Computed values

At the r²SCAN+rVV10 level, the (331̄) facet of Ca₃Se₂S (Cc, no. 9) shows an E_surf of 0.61 J/m^2.

At the r²SCAN+rVV10 level, the (112̄0) facet of Bi₃AsTe₃S₃ (R3m, no. 160) shows an E_surf of 0.52 J/m^2.

At the r2SCAN level, the (120) facet of GaMg₂CuS₄ (Pmn2₁, no. 31) shows an E_surf of 0.57 J/m^2.

At the r2SCAN level, the (221) facet of B2 AlY (remark: perhaps lowered by a distortion) shows an E_surf of 1.26 J/m^2.

According to r2SCAN, the (211) facet of Al₃Co₄Fe (Im3̄m, no. 229) has an E_surf of 2.69 J/m^2.

According to r2SCAN, the (101̄0) facet of HgMgSeS (P3m1, no. 156) has an E_surf of 0.33 J/m^2.

At the r2SCAN level, the (001) surface of PbGe3 (P-4m2) shows an E_surf of 0.66 J/m^2.

At the r2SCAN level, the (103) facet of Ru₃CoY₂Si₄ (P4̄m2, no. 115) (NM calculation) shows an E_surf of 1.84 J/m^2.

According to r2SCAN, the (100) facet of calcium ferrite-type In₂SrO₄ has an E_surf of 1.21 J/m^2.

At the r²SCAN+rVV10 level, the (100) facet of Al₂Te₃ (Cc, no. 9) (remark: may be polar) shows an E_surf of 0.52 J/m^2.

At the r2SCAN level, the (100) facet of Co₄Fe₃Ge (P4/mmm, no. 123) shows an E_surf of 2.33 J/m^2.

At the r2SCAN level, the (011̄2) facet of Sr₂F₅ (R3m, no. 160) shows an E_surf of 0.39 J/m^2.

According to r²SCAN+rVV10, the (101̄4) facet of YNaS₂ (R3̄m, no. 166) has an E_surf of 0.63 J/m^2.

According to r²SCAN+rVV10, the (110) facet of Ag₂Te₃ (Fdd2, no. 43) (remark: perhaps lowered by a distortion) has an E_surf of 0.26 J/m^2.

According to r2SCAN, the (11-24) surface of SrGa(BO3)F2 (P-62c) has an E_surf of 0.86 J/m^2.

At the r2SCAN level, the (103̄) facet of TaMgLaCaO₆ (P2₁, no. 4) shows an E_surf of 1.44 J/m^2.

At the r2SCAN level, the (111) facet of SnFeCu₂Se₄ (I4̄2m, no. 121) (remark: may be polar) shows an E_surf of 0.41 J/m^2.

According to r2SCAN, the (012) facet of Ga₈Co₃Y₃ (Immm, no. 71) has an E_surf of 1.40 J/m^2.

According to r²SCAN+rVV10, the (001) facet of SrLi₂Br₄ (Pnma, no. 62) has an E_surf of 0.26 J/m^2.

At the r2SCAN level, the (110) facet of Mg₄CuO₅ (I4/mmm, no. 139) shows an E_surf of 0.94 J/m^2.

According to r²SCAN+rVV10, the (111) facet of Au₂S₃ (Fdd2, no. 43) has an E_surf of 0.18 J/m^2.

According to r2SCAN, the (11-21) surface of Ba10Ge7O3 (P-6m2) has an E_surf of 0.59 J/m^2.

At the r²SCAN+rVV10 level, the (013) facet of Dy₂TeSe₂ (Pnma, no. 62) shows an E_surf of 0.70 J/m^2.

According to r2SCAN, the (112̄0) facet of Mg₃BN₃ (P6₃/mmc, no. 194) has an E_surf of 1.20 J/m^2.